Computed values

Calculations on MgCl2 (Fm-3m) with HSE yield a calculated smallest direct band-gap energy Eg,dir of 5.04 eV. Measurements on MgCl2 (R-3m) find a band gap of 9.2 eV.